First-principles data

With r²SCAN ΔSCF on r²SCAN+rVV10 geometries, we obtain for a C atom (bonded to 3 H and C; one of 2 alike) of intact adsorbed HNEt2 on amorphous HfO$_{2}$ with a surface OH density of 6.7 nm⁻² (surface coverage 0.84 nm⁻²) (remark: not checked against measurements; one small patch, and a learned potential made the glass) a core-level C 1s binding-energy shift (relative to C bonded to 3 H and C in gaseous HNEt2) of -0.88 eV, an initial-state part of the C 1s shift (relative to C bonded to 3 H and C in gaseous HNEt2) of 0.29 eV and a final-state (screening) part of the C 1s shift (relative to C bonded to 3 H and C in gaseous HNEt2) of -1.17 eV.